First-principles data

When Mg2Sn2As3 (R3m, #160) (-3% biaxial strain parallel to (10-10)) is calculated with DFT (PBE), the cell length a is 4.096 Å, the c lattice constant is 34.30 Å, the crystallographic density D_x is 5.248 g/cc, the avg. NN distance r_NN is 2.721 Å, the shortest Mg–neighbor distance in the first coordination shell is 2.630 Å and the distance from Mg to its farthest first-shell neighbor is 2.941 Å.
When WSiC2 (P6_3mc, #186) (-3% biaxial strain parallel to (0001)) is calculated with r2SCAN meta-GGA, the D(E) averaged from about 0.2 eV below to about 0.2 eV above E_F is 0.423 states/eV per atom.
We ran DFT (PBE) on Ba2NbTiO6 (P4/mmm) and found that its D(E) averaged from about 0.2 eV below to about 0.2 eV above E_F is 0.219 states/eV per atom.
We ran PET-OMat-S (machine-learned potential) on alumotantite (aluminum tantalate) ([010] axis strained uniaxially by -1%) and found that its strain energy E_s is 1.013 meV per atom and its longitudinal stress in uniaxial tension (+) or compression (−) is -3.167 GPa.